Computed values

compound; space group; functional; valence-band separation E_v1 − E_v2 within the VBM spin channel [eV]
Bi5Os2O12; C2/m; DFT (r2SCAN); 0.23